antipolar orthorhombic (Pbca) HfO2 with Eu on 6.25% of the cation sites and compensating vacancies on 1.56% of the O sites, stress-free, one quasi-random Hf30Eu2O63 cell; r2SCAN+rVV10; average effective coordination number of Eu: 6.9; mean Eu bond length: 2.325 Å; average effective coordination number of Hf: 6.7; mean Hf bond length: 2.128 Å; average effective coordination number of O: 3.4; mean O bond length: 2.133 Å